Compound  Symmetry  Theory  Remark  Result
YInTe2  R3m  r²SCAN+rVV10  -  5p-projected electron count per Te site in the occupied bands 4.5; occupied Te 5p band centre relative to the VBM -3.15 eV
monoclinic Rb2N2Te  C2/c  r²SCAN+rVV10  -  average atomic basin volume of rubidium from Bader analysis 29.7 Å³; average atomic basin volume of nitrogen from Bader analysis 17.5 Å³; average atomic basin volume of tellurium from Bader analysis 59.8 Å³
orthorhombic Ta7B4C4  Immm  DFT-r2SCAN  -  shortest B–B distance 1.82 Å; nearest-neighbour Ta–C distance 2.12 Å; nearest-neighbour Ta–B distance 2.34 Å
tetragonal ThGeS  I4/mmm  DFT-r2SCAN  -  bulk modulus B 105 GPa
Mg14InGa  P4/mmm  DFT-r2SCAN  metallic, and in good metals electrons carry most of the heat  bulk modulus divided by modulus of rigidity 1.90; longitudinal sound velocity v_L 5.38 km s⁻¹; speed of sound (transverse waves) 2.99 km s⁻¹; Debye sound velocity v_D 3.33 km s⁻¹; T_Debye 354 K; κ_ph,min 0.81 W/m-K
monoclinic KAgZrTeSeS  P21/m  r²SCAN+rVV10  -  3p-projected electron count per K site in the occupied bands 6.0; occupied K 3p band centre relative to the VBM -14.13 eV; 4d-projected electron count per Ag site in the occupied bands 9.8; occupied Ag 4d band centre relative to the VBM -4.33 eV; 4d-projected electron count per Zr site in the occupied bands 2.7; 5s-projected electron count per Te site in the occupied bands 1.8
orthorhombic BaNi5Sn2  Immm  DFT-r2SCAN  -  mean Bader charge on barium atoms 1.15 e; mean Bader charge on nickel atoms -0.28 e; mean Bader charge on tin atoms 0.12 e
monoclinic Li2MgRhO4  P2/m  DFT-r2SCAN  -  electric field gradient V_zz at Mg -0.51 ×10²¹ V/m²; asymmetry parameter of the electric field gradient at Mg 0.93; magnitude of C_Q(Mg) 2.45 MHz; highest Mg NQR frequency 0.655 MHz; electric field gradient V_zz at Rh -1.76 ×10²¹ V/m²; asymmetry parameter of the electric field gradient at Rh 0.55
SrMg2In2  P4/nmm  DFT-r2SCAN  -  unscreened Drude ħω_p 4.93 eV; lowest unscreened intraband plasma energy over electric-field directions 3.56 eV; lowest bulk plasmon energy 10.65 eV; −ε_1/ε_2 at 633 nm 0.31; solar absorptivity of the opaque material 36 %; visible light transmission (VLT) through a 10 nm film 27 %
orthorhombic ordered Rb1.5Na0.5Te  Ibam  r²SCAN+rVV10  -  energy spacing of the two uppermost valence bands 0.00 eV
CsK2Ho(PO4)2  P-3m1  DFT-r2SCAN  -  energy spacing of the two uppermost valence bands 0.00 eV
V2ReRu  P4/mmm  DFT-r2SCAN  -  m(V) 0.43 μB; m(Re) -0.19 μB; m(Ru) -0.08 μB